Calculated properties

We ran DFT-r2SCAN on orthorhombic Hf4CN3 (#65) (+3% (100) biaxial strain) and found that its atomic volume is 12.2 Å³/atom.

We ran GW (G0W0 from PBE) on tetragonal NaInTe2 (#140) and found that its calculated lowest direct bandgap is 1.480 eV.

When monoclinic MgH4ZnO4 (#10) (-1.2% (100) biaxial strain) is calculated with PBE+D4, the calculated lowest direct bandgap is 3.087 eV.

We ran DFT-r2SCAN on hexagonal ThMn2 (#194) (FM spin arrangement) and found that its net spin moment is 1.48 Bohr magnetons per atom.

We ran rigid-ion Morse (force field) on trigonal Mg4SnSiO8 (#156) and found that its atomic volume is 11.7 Å³/atom.

We ran DFT-r2SCAN on orthorhombic CaPbSn2O6 (#25) (in the unit cell of CaPbZr2O6) and found that its calculated lowest direct bandgap is 2.087 eV.

When L21 MoCo2Si is calculated with DFT-r2SCAN, the DOS within ~0.2 eV of EF is 0.292 states/eV per atom, the average Fermi velocity is 3.311 10⁵ m/s, the spin polarization near EF is 83.00 % and the maximum site-projected spin moment is 1.460 μB.

We ran DFT-r2SCAN on hexagonal InGaAlP3 (#186) and found that its CBM effective mass is 0.32 m_0.

We ran PET-OMat-S (machine-learned potential) on monoclinic PdP2 (#15) (biaxially strained by +1.5% in the (001) plane, cell otherwise fixed) (remark: without LO-TO splitting) and found that its highest Γ-point phonon frequency is 425 cm^-1.

We ran HSE06@PBE on orthorhombic SnGeO4 (#65) (+0.75% [010] uniaxial strain) and found that its calculated band-gap energy is 2.31 eV.

We ran DFT-PBE on ThCr2Si2-type YIr2Si2 and found that its DOS within ~0.2 eV of EF is 0.346 states/eV per atom.

When rhombohedral SnCdTe2 (#160) is calculated with PBE+D3(BJ), the atomic volume is 34.5 Å³/atom.